Calculated properties

compound; space group; method; average volume per atom [Å3/atom]
CaIn₂Sn₂; #63; r2SCAN; 26.5
Ni₃Cu₇; #12; r2SCAN; 11.1
Cu₆PaO₈Cl; #225; r2SCAN; 12.6
LaMnOTe₂; #12; r2SCAN; 23.4